formula, symmetry, case, method, volume [Å³/atom]
Ta2W3CN4, "P-6m2, No. 187", "biaxial ε_∥ = +2%, (11-20) plane", DFT-r2SCAN, 11
cubic spinel Ge3N4, -, -, DFT (LDA), 10